First-principles data

With r²SCAN, we obtain for AlInO$_{3}$ (No. 155) a ΔH$_{f}$ of -2.48 eV per atom.

With revPBE, we obtain for dhcp Al ((0001)-plane biaxial strain: +2%) an average DOS within approximately ±0.2 eV of the Fermi level of 0.423 states/eV per atom, a Fermi-surface average of v$_{F}$ of 12.80 10⁵ m/s, a strain energy per atom of 6.670 meV per atom and a mean in-plane stress σ$_{∥}$ (positive = tensile) of 2.819 GPa.

Calculations on Ge5Si9 (R3m) (-0.75% uniaxial strain along [0001]) with DFT-LDA yield a calculated E$_{g}$ (direct) of 0.859 eV.

With GGA-PBE, we obtain for an ultrathin sheet of AlB$_{3}$N$_{2}$P$_{2}$ (isotropic in-plane strain of +3%) (remark: doubtful) a VBM depth below vacuum of 5.65 eV.

With PET-OMat-S (machine-learned potential), we obtain for LaCu2 (P6/mmm) (at 1 GPa) a lowest q = 0 optical phonon frequency ν$_{opt}$ (minus sign if imaginary) of 115.0 cm^-1.

With GGA-PBEsol, we obtain for ZrLa$_{2}$CaO$_{6}$ (No. 14) a volume per atom of 14.3 Å³ per atom.

Calculations on SnTiS$_{4}$ (No. 164) ((0001)-plane biaxial strain: +0.8%) with TPSS yield a m$_{e}$* of 0.69 m₀.

Calculations on Zr$_{2}$CaPbO$_{6}$ (No. 123) with r²SCAN yield a crystal density of 6.167 g/cm3, a mean NN distance of 2.229 Å, a cell length a of 4.135 Å, a unit cell dimension c of 8.279 Å and an average of the 12 shortest interatomic distances from the Pb site of 2.966 Å.

Calculations on wurtzite InSb with HSE (remark: doubtful: the result may have an error that comes from the set-up or the analysis) yield a calculated E$_{g}$ (direct) of 0.482 eV. Experimentally, InSb (zincblende, F-43m) has a band gap of 0.18 eV (298 K).

Calculations on HgNa$_{2}$I$_{4}$ (No. 82) ((001) in-plane biaxial strain of +2%, no out-of-plane cell relaxation) with r²SCAN+D3(BJ) yield a calculated band gap of 2.74 eV.

Calculations on Sr2TiNbO6 (P4/mmm) with GGA-PBE yield a cell length a of 4.005 Å, a unit cell dimension c of 8.002 Å, a crystal density of 5.330 g/cm3, a mean NN distance of 2.147 Å, a d$_{min}$(Ti–first shell) of 1.989 Å and a largest Ti–ligand distance in the first coordination shell of 2.003 Å.

With PBE+U, we obtain for Gd6Ni2Ga (Immm) a total magnetic moment per atom of 4.97 μB/atom.

With PET-OMAD-S (machine-learned potential), we obtain for PbBi (P4/mmm) (-1% biaxial strain in the (110) plane) a volume per atom of 30.1 Å³ per atom.

Calculations on ReAsF (No. 187) (under 1 GPa) with PBE+D3(BJ) yield a cell length a of 2.818 Å, a unit cell dimension c of 12.63 Å, a crystal density of 10.71 g/cm3, a mean NN distance of 2.481 Å, a d$_{min}$(F–first shell) of 2.376 Å and a largest F–ligand distance in the first coordination shell of 2.376 Å.

Calculations on NbWMoSi6 (Fmm2) (+2.4% biaxial strain in the (001) plane, other dimensions held) with PET-MAD-S 1.6 (machine-learned potential) yield a strain energy per atom of 23.08 meV per atom and a mean in-plane stress σ$_{∥}$ (positive = tensile) of 10.64 GPa.

With GGA-PBE, we obtain for VHfO$_{4}$ (No. 119) a crystal density of 6.451 g/cm3, a mean NN distance of 1.969 Å, a cell length a of 3.874 Å, a unit cell dimension c of 10.06 Å and an average of the 6 shortest interatomic distances from the Hf site of 2.069 Å.